{"compound": "Bi2HgSn2(001)", "space_group": "#2", "system": "film thickness 5.7 Å", "method": "HSE12", "calculated band-gap energy [eV]": 0.00}
{"compound": "half-Heusler NiTiSi", "method": "HSE06", "calculated band-gap energy [eV]": 1.05}
{"compound": "AlZn2Cu5", "system": "(100) surface slab, t_film ≈ 7 Å, surface ∥ parent {110}_tet, In replacing the outermost Al", "method": "HSE06", "calculated band-gap energy [eV]": 0.00}
{"compound": "Al2AgAu2Sr", "system": "(11-20) surface slab, ~9 Å thick", "method": "mBEEF", "calculated band-gap energy [eV]": 0.00}
{"compound": "Cr5Al6", "space_group": "Immm", "method": "PBEsol", "remark": "not the ground state", "calculated band-gap energy [eV]": 0.00}
{"compound": "Co3Fe4", "space_group": "#139", "method": "HSE06", "calculated band-gap energy [eV]": 0.00}
{"compound": "Li8O2Br3Cl", "space_group": "#38", "method": "CAM-B3LYP", "calculated band-gap energy [eV]": 9.27}
{"compound": "Zr4CN", "space_group": "#22", "method": "r²SCAN", "calculated band-gap energy [eV]": 0.00}
{"compound": "GaAu2Zr(110)", "space_group": "#225", "system": "film thickness 9.3 Å", "method": "HISS", "calculated band-gap energy [eV]": 0.00}
{"compound": "GaAl4InSe5S", "space_group": "#8", "method": "rev-vdW-DF2", "calculated band-gap energy [eV]": 1.18}
{"compound": "AgPdZrMg(110)", "space_group": "#216", "system": "film thickness 13.9 Å", "method": "r²SCAN+SOC", "calculated band-gap energy [eV]": 0.00}
{"compound": "LaYO4", "space_group": "Cm", "system": "(010) surface, 7.9 Å film", "method": "r²SCAN+D3(BJ)", "calculated band-gap energy [eV]": 3.34}
{"compound": "Ca5SrSe6", "space_group": "#12", "method": "TM", "calculated band-gap energy [eV]": 2.18}
{"compound": "Zn3Hg2Se2Te3(11-20)", "space_group": "#160", "system": "film thickness 6.5 Å", "method": "HSE06", "calculated band-gap energy [eV]": 1.89}
{"compound": "Fe3N2(100)", "space_group": "#62", "system": "film thickness 5.7 Å", "method": "HSE06", "calculated band-gap energy [eV]": 0.00}
{"compound": "In8SiGe3O4", "space_group": "#5", "method": "optB88-vdW", "calculated band-gap energy [eV]": 0.00}
{"compound": "AlRh2Ta(110)", "space_group": "#123", "system": "film thickness 4.1 Å", "method": "BEEF-vdW", "calculated band-gap energy [eV]": 0.00}
{"compound": "Ag2Pd5Mo", "space_group": "#139", "method": "vdW-DF3-opt1", "calculated band-gap energy [eV]": 0.00}
{"compound": "W4Ta(100)", "space_group": "#87", "system": "film thickness 14.2 Å", "method": "HSE06", "calculated band-gap energy [eV]": 0.00}
{"compound": "PtHf2S2Te2Se2", "space_group": "#8", "method": "r²SCAN+D3(BJ)", "calculated band-gap energy [eV]": 0.00}
{"compound": "Al3CuRu2(100)", "space_group": "#51", "system": "film thickness 10.4 Å", "method": "HSE06", "calculated band-gap energy [eV]": 0.00}
{"compound": "Au3AgC4N4S4", "space_group": "#1", "method": "HSE06", "calculated band-gap energy [eV]": 3.96}
{"compound": "Bi2SrBaO5", "space_group": "#62", "method": "HSE06", "calculated band-gap energy [eV]": 3.32}
{"compound": "Pt5Co4Fe(110)", "space_group": "#47", "system": "film thickness 4.3 Å", "method": "PBEsol+DMFT", "calculated band-gap energy [eV]": 0.00}
{"compound": "PdCoLaP2", "system": "(110) surface slab, t_film ≈ 8 Å, surface ∥ parent {100}_tet, Ru replacing the outermost Co", "method": "HISS", "calculated band-gap energy [eV]": 0.00}
{"compound": "In3Ni(100)", "space_group": "#136", "system": "film thickness 10.1 Å", "method": "GAM", "calculated band-gap energy [eV]": 0.00}
{"compound": "Ni2Ir", "space_group": "#139", "method": "PBEsol", "calculated band-gap energy [eV]": 0.00}
{"compound": "NiLa5Te2(100)", "space_group": "#55", "system": "film thickness 8.1 Å", "method": "PBEsol+DMFT", "calculated band-gap energy [eV]": 0.00}
{"compound": "Ni2YMgSi2(10-10)", "space_group": "#164", "system": "film thickness 17.4 Å", "method": "HSE06", "calculated band-gap energy [eV]": 0.00}
{"compound": "TaSc2C2", "space_group": "#15", "method": "HSEsol", "calculated band-gap energy [eV]": 0.00}
{"compound": "Cd2Cu4Ge2SeSTe6", "space_group": "#8", "method": "PBEsol", "calculated band-gap energy [eV]": 0.00}
{"compound": "Ga2Al2STe5", "space_group": "#1", "method": "PBEsol", "calculated band-gap energy [eV]": 0.00}